First-principles data

a free-standing (111) film of 8 cation layers cut from polar orthorhombic (Pca21) HfO2, polar axis c, in-plane lattice relaxed, with areas as cut, bare by r2SCAN+rVV10 (remark: not checked against measurements; includes the effect of the field from its faces' net charge) -> energy gained by relaxing the in-plane lattice 2.6 meV per cation